Relaxed structures from a DFT study of interstitial H near the interface of HfO2 on Ge(001)

They can include metastable forms and reference structures, such as a clean host or a free molecule. Learned potentials proposed many of the starting structures, and made any amorphous part.

A periodic cell (Ge176H9Hf74O172, charge -1), relaxed in HSE06:
431
Lattice="11.3521 11.3521 0 -11.3521 11.3521 0 -0.0988 -0.4446 27.7928" pbc="T T T"
Ge 0.097 8.257 0.025
Ge 0.326 2.361 0.506
H 1.204 7.193 0.478
Ge -5.376 7.976 0.473
Ge 5.774 7.963 0.545
Ge 0.389 13.82 0.517
Ge -0.248 20.075 0.524
Ge -3.114 5.494 0.572
Ge -8.705 11.337 0.641
Ge -2.849 11.667 0.564
Ge -3.276 16.919 0.622
Ge 3.233 4.983 0.701
Ge 8.797 11.25 0.674
Ge 2.558 11.306 0.652
Ge -6.295 14.612 0.703
Ge 5.108 14.553 0.695
Ge 3.345 16.342 0.679
Ge -1.403 7.024 1.638
Ge 7.05 9.787 1.72
Ge -4.229 9.879 1.691
Ge -1.56 18.371 1.745
Ge 1.111 9.733 1.843
Ge -7.166 12.701 1.938
Ge 4.145 12.679 1.915
Ge 4.286 18.25 1.913
Ge 1.392 4.059 1.961
Ge 4.108 6.914 1.972
Ge -1.322 12.777 2.031
Ge 1.497 15.443 1.975
Ge 6.916 15.477 2.05
Ge 1.311 21.212 2.031
Ge -1.303 1.368 2.097
Ge -4.469 15.455 2.095
Ge -0.129 5.567 3.195
Ge -2.822 8.413 3.162
Ge -5.69 11.213 3.209
Ge 5.636 11.225 3.21
Ge -0.063 16.94 3.18
Ge 8.447 8.426 3.277
Ge 2.701 8.479 3.252
Ge 2.824 19.732 3.269
Ge -0.018 11.232 3.404
Ge -8.602 14.009 3.442
Ge -2.853 14.133 3.372
Ge 8.465 14.106 3.366
Ge 5.572 5.622 3.473
Ge 2.795 14.014 3.466
Ge 5.644 16.955 3.489
Ge -0.005 22.599 3.536
Ge 1.337 6.968 4.636
Ge -1.449 4.191 4.747
Ge -4.235 7.084 4.727
Ge -7.112 9.839 4.689
Ge -1.49 9.809 4.716
Ge 4.214 9.818 4.679
Ge -4.277 12.623 4.687
Ge 7.059 12.609 4.69
Ge -1.454 15.594 4.739
Ge 1.371 18.318 4.657
Ge 4.167 4.137 4.808
Ge 7.04 7.056 4.782
Ge 9.845 9.804 4.778
Ge 1.369 12.637 4.849
Ge 4.209 15.487 4.809
Ge -9.954 12.663 4.923
Ge 2.74 5.604 6.136
Ge -5.693 8.45 6.145
Ge -0.044 8.386 6.103
Ge -2.882 11.238 6.136
Ge -5.69 14.063 6.124
Ge 5.674 14.057 6.14
Ge 2.767 16.926 6.135
Ge -0.029 19.735 6.114
Ge -0.059 2.78 6.22
Ge -2.854 5.634 6.158
Ge 5.619 8.467 6.181
Ge -8.49 11.222 6.212
Ge 2.846 11.229 6.185
Ge 8.45 11.255 6.17
Ge -0.05 14.131 6.171
Ge -2.867 16.998 6.174
Ge -4.281 4.17 7.533
Ge -7.155 7.011 7.515
Ge 1.38 9.794 7.538
Ge -4.292 15.521 7.537
Ge 1.378 21.153 7.546
Ge 1.377 4.216 7.608
Ge -1.432 7.026 7.597
Ge 4.173 7.014 7.551
Ge -4.281 9.863 7.578
Ge 7.056 9.863 7.602
Ge -7.077 12.683 7.6
Ge -1.48 12.685 7.552
Ge 4.267 12.672 7.59
Ge 9.867 12.685 7.585
Ge 1.383 15.544 7.586
Ge -1.433 18.385 7.597
Ge -0.038 -0.108 8.949
Ge -5.734 5.586 8.923
Ge 5.617 5.592 8.942
Ge -0.033 11.245 8.936
Ge -2.862 2.801 8.993
Ge 2.835 2.789 8.977
Ge -0.026 5.625 9.038
Ge -8.57 8.394 8.964
Ge 2.772 8.414 9.009
Ge -2.839 8.476 9.002
Ge 8.521 8.487 9.008
Ge -5.668 11.264 9.011
Ge 5.675 11.274 9.033
Ge -2.859 14.139 8.974
Ge 2.836 14.122 8.968
Ge -0.02 16.964 9.001
Ge 1.381 1.341 10.304
Ge -4.31 7.024 10.303
Ge 7.061 7.029 10.307
Ge -7.145 9.822 10.328
Ge 1.397 12.672 10.309
Ge -1.425 4.193 10.432
Ge 4.223 4.22 10.443
Ge 4.215 9.842 10.381
Ge -4.255 12.719 10.394
Ge 7.115 12.716 10.413
Ge -1.404 15.533 10.397
Ge 4.222 15.566 10.414
Ge 1.361 18.39 10.443
Ge 1.351 7.05 10.494
Ge -1.408 9.883 10.468
Ge 9.945 9.888 10.479
Ge -2.866 5.702 11.748
Ge -5.759 8.379 11.726
Ge 5.648 8.407 11.749
Ge -8.553 11.276 11.678
Ge -2.833 17.032 11.714
Ge 0.018 2.716 11.791
Ge 2.791 11.288 11.751
Ge -2.795 11.382 11.848
Ge -5.688 14.105 11.804
Ge 0.035 14.062 11.769
Ge 5.674 14.125 11.786
Ge 2.734 16.939 11.847
Ge 2.755 5.614 11.893
Ge 8.594 11.397 11.889
Ge 0.015 19.832 11.943
Ge -0.013 8.495 11.99
Ge -4.364 9.938 13.012
Ge -4.118 4.111 13.113
Ge 7.053 9.947 13.074
Ge -7.22 12.701 13.114
Ge 4.181 12.742 13.138
Ge -4.102 15.464 13.089
Ge -7.179 6.979 13.224
Ge 4.213 7.041 13.246
Ge 1.314 4.166 13.273
Ge -9.863 9.976 13.274
Ge -1.339 12.757 13.337
Ge 1.33 15.513 13.272
Ge -1.436 18.363 13.294
Ge -1.288 1.392 13.419
Ge -1.515 7.057 13.354
Ge 1.477 9.963 13.352
Ge -5.51 5.619 14.346
Ge -5.441 17.028 14.297
Ge -5.89 11.176 14.424
Ge 5.533 11.238 14.449
Ge -0.556 5.135 14.496
Ge -3.303 8.398 14.525
Ge 8.243 8.387 14.494
Ge -2.274 14.679 14.544
Ge -0.545 16.456 14.499
Ge 2.655 2.587 14.615
Ge -2.274 3.343 14.557
Ge -8.207 8.753 14.585
Ge 3.252 8.835 14.635
O -4.643 7.181 14.698
O 6.87 7.205 14.697
Ge 2.664 13.944 14.653
Ge 0.274 11.578 14.811
Ge -10.981 11.516 14.875
O -6.994 9.987 15.24
O 4.396 10.113 15.253
H -5.082 11.865 15.535
O 1.511 12.768 15.465
O 1.588 1.393 15.559
H 6.335 11.945 15.553
O -7.548 14.515 15.742
H -0.104 5.413 15.925
H -0.076 16.715 15.915
O -5.415 16.586 16.012
O -5.528 5.24 16.079
O 3.547 14.169 16.137
O -2.745 3.12 16.237
O 2.747 8.436 16.213
O 8.138 8.816 16.221
O -3.76 8.938 16.154
O -2.716 14.39 16.224
O 2.518 19.762 16.157
O 3.149 5.735 16.321
O -0.485 11.036 16.259
O 3.017 16.917 16.34
O -0.321 22.112 16.258
O -2.921 6.047 16.692
O -2.782 17.28 16.699
Hf 6.722 7.105 16.839
Hf -4.805 7.18 16.884
O -0.027 19.206 17.021
O 5.213 8.215 17.118
O -6.518 7.973 17.31
Hf 4.062 4.377 17.384
O 0.454 8.08 17.445
O 2.15 10.676 17.401
O -7.106 12.023 17.387
Hf 1.896 18.203 17.404
Hf -3.821 4.276 17.503
Hf 2.124 6.972 17.524
Hf -7.292 9.795 17.537
O -9.248 10.591 17.533
O 8.145 11.916 17.511
O 4.391 11.965 17.503
O -5.565 14.401 17.468
O 5.805 14.442 17.549
Hf -3.841 15.537 17.46
O -1.642 8.886 17.626
O -3.26 11.905 17.552
Hf 4.005 15.718 17.558
Hf 4.095 9.768 17.737
Hf 2.506 12.655 17.652
O 2.266 3.26 17.873
O 0.335 5.713 17.891
Hf 0.2 10.017 17.944
O -5.324 10.362 17.873
Hf -8.993 12.561 17.891
O 0.337 16.942 17.903
Hf -1.396 6.929 18.019
Hf -5.192 12.493 18.002
Hf 0.325 20.989 17.958
Hf -3.283 9.898 18.084
Hf 8.097 9.869 18.056
O 6.215 10.397 18.108
Hf 6.286 12.549 18.097
O 2.217 14.649 18.153
Hf -1.426 17.974 18.228
O -5.432 17.027 18.349
O -5.388 5.641 18.446
O 7.78 7.744 18.53
Hf -1.594 1.477 18.556
O -3.74 7.807 18.559
O 0.462 12.406 18.569
Hf -1.673 12.89 18.588
O 0.452 1.193 18.664
O 9.93 10.713 18.663
O 2.907 8.313 18.816
O -0.893 3.451 18.868
O 2.87 5.522 18.862
O 8.002 14.05 18.944
O -3.393 14.099 18.932
O -0.903 14.772 18.896
O 2.892 17.017 18.882
O 1.912 19.651 18.859
O -2.831 5.296 19.016
O -2.991 16.594 18.985
Hf 0.961 4.219 19.083
O -1.506 10.845 19.095
O -1.099 19.718 19.217
Hf 0.881 15.573 19.314
O -7.378 9.865 19.58
O 2.915 12.495 19.75
O 1.048 10.093 19.812
O 4.281 10.117 19.789
O -5.686 12.268 19.892
O -8.564 12.415 19.889
O -7.113 15.024 19.932
O 4.285 15.055 19.927
Hf -4.495 17.825 19.941
Hf -4.456 6.501 19.969
O -1.089 7.076 19.952
O -3.804 10.328 20.046
O 5.938 12.328 20.032
O 0.647 21.598 20.018
O 7.972 10.098 20.133
O -0.998 17.163 20.172
Hf -2.328 3.88 20.431
Hf -2.274 15.322 20.473
O -1.379 1.484 20.605
O -5.391 8.164 20.58
O 6.078 8.185 20.608
Hf 1.079 12.075 20.574
O -1.664 12.972 20.632
O 1.186 2.945 20.702
Hf -8.951 9.075 20.71
Hf 2.706 9.116 20.712
Hf 9.899 9.718 20.678
Hf -5.707 10.254 20.742
Hf 0.911 0.902 20.845
Hf 3.421 5.365 20.831
O 1.096 14.099 20.843
Hf 3.463 16.758 20.848
O 1.258 5.504 20.863
Hf 6.028 10.28 20.913
Hf 4.447 13.369 20.932
Hf -6.963 13.394 20.992
O 1.342 16.659 21.014
Hf -2.151 10.82 21.114
O -3.529 5.312 21.316
O -3.475 16.798 21.343
O 3.313 18.69 21.337
O 5.392 5.746 21.423
O 3.395 7.294 21.37
O -0.889 4.556 21.626
O -5.959 5.8 21.557
Hf -0.307 6.755 21.694
O -2.025 9.002 21.832
O -1.968 19.532 21.889
O 0.921 8.329 22.046
O 2.094 10.837 21.972
O -0.917 15.359 22.044
Hf -0.475 17.86 22.004
O 0.715 19.584 21.973
O -3.173 2.993 22.144
O -7.287 9.544 22.059
O -9.484 10.8 22.086
O -0.363 11.31 22.098
O -3.362 14.464 22.128
O 4.221 9.498 22.182
O 10.659 10.879 22.23
O -6.086 11.721 22.319
Hf 5.158 7.704 22.435
Hf -6.253 7.769 22.429
O 5.371 11.674 22.432
Hf 0.87 3.921 22.479
O 7.987 11.467 22.5
O -8.284 13.103 22.473
O 3.18 13.134 22.515
O 5.416 14.398 22.529
O 2.876 4.437 22.557
O -3.123 11.768 22.584
Hf 9.387 12.761 22.623
O -6.148 14.551 22.581
Hf 1.092 15.171 22.623
O 3.118 15.726 22.554
O -4.74 9.414 22.656
Hf -4.578 4.475 22.808
O 6.722 9.196 22.843
Hf -4.644 15.886 22.763
O 0.252 1.896 22.885
Hf -1.779 13.455 22.985
O -1.829 6.719 23.064
Hf 0.596 9.9 23.27
O 6.707 6.625 23.423
O -4.52 6.905 23.398
Hf -7.878 11.216 23.396
Hf 3.598 11.225 23.387
Hf 0.569 21.045 23.417
Hf -2.979 8.407 23.46
O 0.725 17.028 23.516
O -1.845 17.668 23.525
O 0.396 5.651 23.604
O 0.24 13.52 23.56
Hf 8.341 8.1 23.727
Hf -4.732 11.226 23.887
Hf 6.707 11.125 24.039
Hf -7.693 14.55 24.001
Hf 3.913 14.538 23.971
O -8.924 9.608 24.219
O -1.038 9.137 24.273
O 2.361 9.814 24.29
O -6.761 7.398 24.355
O 4.577 7.49 24.358
O -1.049 20.253 24.422
O -1.409 3.385 24.475
O 1.602 3.583 24.541
O -2.022 14.803 24.538
O -3.631 4.784 24.576
Hf -1.633 5.417 24.596
O 9.731 12.258 24.629
O 5.193 16.044 24.613
O -6.483 10.435 24.693
O 1.958 15.016 24.658
O -3.437 9.939 24.846
O 4.916 10.425 24.784
O -8.624 12.665 24.837
O -4.94 13.022 24.806
O -4.208 15.874 24.808
Hf 0.69 1.689 24.928
O 4.586 4.74 24.892
O -2.254 12.444 24.864
O 3.176 12.746 24.942
O 7.15 12.928 24.91
O 8.034 9.861 24.965
O 0.287 11.285 24.971
O -10.958 10.994 25.064
Hf -5.16 6.332 25.253
Hf 1.171 13.077 25.318
Hf -2.116 16.709 25.262
Hf 5.925 6.252 25.353
O -2.981 7.138 25.407
Hf 1.433 5.635 25.479
Hf -1.606 10.657 25.462
Hf 1.422 16.996 25.477
O -3.358 18.35 25.531
Hf -7.722 8.769 25.612
Hf 3.578 8.832 25.6
Hf 9.826 10.473 25.638
O 2.171 7.405 25.68
Hf -2.606 2.363 25.813
Hf -3.451 13.852 25.776
O 2.172 18.769 25.775
O -0.411 5.736 26.12
H -2.648 7.568 26.2
O -0.384 17.042 26.172
O -6.03 7.813 26.618
O -0.394 2.207 26.654
O 5.122 7.779 26.697
O -0.064 13.913 26.682
O 2.465 4.699 26.901
O 2.656 16.204 26.878
O 8.682 11.79 26.979
O -2.841 15.562 27.009
H 0.364 19.233 27.034
O -2.816 3.855 27.134
H -5.975 13.849 27.05
H 5.471 13.765 27.062
O -8.07 9.871 27.246
O 3.263 9.898 27.251
O -1.818 10.3 27.357
O -3.536 12.553 27.351
O -4.484 6.125 27.526
O 9.914 9.639 27.629
O 1.505 12.186 27.596
O -9.933 12.076 27.697
O -4.755 17.417 27.682
